Task: estimate the HSE06 result for Sc$_3$CuSiS$_7$ (No. 173) (+3.38% [1$\bar{1}$00]/[11$\bar{2}$0] shear strain).
Answer: calculated smallest direct gap 2.581 eV

Q: What does GGA-PBEsol give for Sb3Se4 (P63/m)?
A: The volume is 27 Å³ per atom.

Task: estimate the HSE06 result for LuBiC$_3$N$_6$ (No. 146) (+1% biaxial strain parallel to (0001)).
Answer: electron effective mass 1.21 electron masses

Task: estimate the PET-OMat-S (machine-learned potential) result for Ti$_3$Ta$_2$AlC$_2$ (No. 156).
Answer: shear modulus (Hill average) 73.00 GPa, Young's modulus (Hill average) 188.1 GPa, elastic constant C11 274.6 GPa, elastic constant C12 111.5 GPa, elastic constant C13 73.33 GPa and elastic constant C33 268.4 GPa

Q: What does AM05 give for La$_3$FeAl$_2$O$_9$ (No. 65) (uniaxial strain ε = +0.8% along [010])?
A: The magnetic moment is 0.3 μB per atom.

Q: What does r²SCAN give for PdPt$_2$NiGe$_2$ (No. 156)?
A: The density of states within about 0.2 eV of the Fermi level is 0.361 states/eV per atom.

Q: What does PBEsol+DMFT give for TiNb$_2$Al (No. 131)?
A: The largest lasting moment of a d shell in the paramagnet is 0.263 μB, the largest instantaneous moment of a d shell is 1.750 μB and the mass enhancement of the quasiparticles is 1.181.

Task: estimate the r2SCANh result for Zn$_2$SiO$_4$ (No. 122) (at 2.5 gigapascals).
Answer: calculated band gap 4.4 eV
Experiment gives Zn2SiO4 (willemite, R-3) at ambient pressure a band gap of 5.4 eV.

Task: estimate the r²SCAN result for HfZr$_2$GeO$_8$ (No. 139).
Answer: median energy of the optical transitions 8.271 eV

Q: What does PET-MAD-S 1.6 (machine-learned potential) give for ordered Hf$_{0.5}$Ti$_{0.5}$Rh$_3$ (No. 123) (-2.4% biaxial strain parallel to (001))?
A: The energy relative to the unstrained cell is 18.44 meV/atom and the mean in-plane stress, positive in tension is -8.873 GPa.

Q: What does GGA-PBEsol give for NaCuS (No. 63)?
A: The hole mass (harmonic mean over directions) is 0.174 m_e.

Task: estimate the GGA-PBEsol result for Cs2FeBrF6 (I4/mmm) (spins alternating (101) planes).
Answer: largest spin moment on one atom 4.058 μB and energy relative to the ferromagnetic start -164.7 meV per Fe atom

Task: estimate the HSE06 result for LuAlH$_6$ (No. 166) (at 4 gigapascals).
Answer: change in volume -4.540 %

Q: What does HSE06 give for SnPt$_3$S$_8$ (No. 12) (-1.2% biaxial strain parallel to (100))?
A: The calculated smallest direct gap is 1.961 eV.

Task: estimate the GGA-PBEsol result for In$_2$GeF$_6$ (No. 12).
Answer: formation energy -2.1 eV per atom

Task: estimate the r²SCAN result for IrF$_4$ (No. 43) (at 2.5 gigapascals).
Answer: longest distance from Ir to its first shell of neighbours 2.004 Å and change in volume -5.188 %